DFT results

At the GGA-PBEsol level, calcium on the silicon site in 3C-CSi in No. 216 (-1 charge state with 1 unpaired e⁻) (remark: from a small supercell, whose images affect the defect strongly; sensitive to a small gap between the defect's levels) shows a stretching force constant between Ca and C (the nearest C) of 8.6 eV/Å² and a stretching force constant between Ca and C (the 2nd to 4th nearest C) of 9.5 eV/Å².